LaAu2As2 [Cmcm] / DFT-HSE06 / calculated band gap with SOC 0.00 eV
BaCoSn3 [I4mm] / DFT-r2SCAN / calculated band gap with SOC 0.00 eV
La2NiPt3As4 [P-4m2] / DFT-HSE06 / calculated band gap with SOC 0.00 eV
PtAgB [R-3m] / DFT-r2SCAN / calculated band gap with SOC 0.00 eV
HfRh4Zn2Ge [P4/mmm] / DFT-r2SCAN / calculated band gap with SOC 0.00 eV
Gd2IrAl4Ge2 [I4/mmm] / DFT-r2SCAN / calculated band gap with SOC 0.00 eV
IrNb3S8 [C2/c] / DFT-HSE06 / calculated band gap with SOC 0.00 eV
CoInSn2Te [P4/mmm] / DFT-HSE06 / calculated band gap with SOC 0.00 eV
HfZrNi6 [P63/mmc] / DFT-r2SCAN / calculated band gap with SOC 0.00 eV
Cs2AgI [Cmcm] / DFT-HSE06 / calculated band gap with SOC 0.00 eV
RbAcAu2Sb2 [P-3m1] / DFT-HSE06 / calculated band gap with SOC 0.00 eV
La3Mg7Ir4 [C2/m] / DFT-r2SCAN / calculated band gap with SOC 0.00 eV
AuGeSe [Pca2_1] / DFT-HSE06 / calculated band gap with SOC 0.00 eV
Sr5CaAu6 [Immm] / DFT-r2SCAN / calculated band gap with SOC 0.00 eV
CmSF [P4/nmm] / DFT-r2SCAN / calculated band gap with SOC 1.72 eV
YScTeSe [R3m] / DFT-HSE06 / calculated band gap with SOC 0.00 eV